{"compound": "Hf₃ZrSi₈", "space_group": "Cm, #8", "method": "PET-OMAD-S (machine-learned potential)", "transverse acoustic velocity v_T in polycrystalline form [km/s]": 3.525, "Debye temperature from elastic constants [K]": 460.5}
{"compound": "SrAs₂Se₃S", "space_group": "P1, #1", "method": "MACE-MPA-0 (machine-learned potential)", "transverse acoustic velocity v_T in polycrystalline form [km/s]": 1.435, "Debye temperature from elastic constants [K]": 154.0}
{"compound": "Co₂Cu₃AgAl₄", "space_group": "Amm2, #38", "method": "EAM (force field)", "transverse acoustic velocity v_T in polycrystalline form [km/s]": 2.446, "Debye temperature from elastic constants [K]": 337.4}
{"compound": "CaPb₄S₅", "space_group": "Immm, #71", "method": "LDA", "transverse acoustic velocity v_T in polycrystalline form [km/s]": 2.276, "Debye temperature from elastic constants [K]": 258.6}
{"compound": "W₆PdIr", "space_group": "Pm-3, #200", "method": "r2SCAN", "transverse acoustic velocity v_T in polycrystalline form [km/s]": 2.127, "Debye temperature from elastic constants [K]": 285.8}
{"compound": "Cu₈TiPt₂", "space_group": "Cm, #8", "method": "EAM (force field)", "transverse acoustic velocity v_T in polycrystalline form [km/s]": 1.885, "Debye temperature from elastic constants [K]": 273.9}
{"compound": "InAlTe₃", "space_group": "P2₁/c, #14", "method": "PBEsol", "transverse acoustic velocity v_T in polycrystalline form [km/s]": 1.371, "Debye temperature from elastic constants [K]": 141.9}
{"compound": "Ti₆Nb₃FeCo₂", "space_group": "Cmmm, #65", "method": "r2SCAN", "remark": "doubtful", "transverse acoustic velocity v_T in polycrystalline form [km/s]": 2.779, "Debye temperature from elastic constants [K]": 373.3}
{"compound": "Al₂Mo₄W", "space_group": "R3m, #160", "method": "PET-OMat-S (machine-learned potential)", "transverse acoustic velocity v_T in polycrystalline form [km/s]": 2.818, "Debye temperature from elastic constants [K]": 375.9}
{"compound": "Sc₈Fe₂In₃Ga₃", "space_group": "I4/mmm, #139", "method": "PET-OMat-S (machine-learned potential)", "transverse acoustic velocity v_T in polycrystalline form [km/s]": 2.782, "Debye temperature from elastic constants [K]": 343.3}
{"compound": "PdAu₅Cu₄", "space_group": "Cmmm, #65", "method": "EAM (force field)", "transverse acoustic velocity v_T in polycrystalline form [km/s]": 1.521, "Debye temperature from elastic constants [K]": 208.6}
{"compound": "In₅N₂As₂Sb", "space_group": "Cm, #8", "method": "PBEsol", "transverse acoustic velocity v_T in polycrystalline form [km/s]": 2.059, "Debye temperature from elastic constants [K]": 241.4}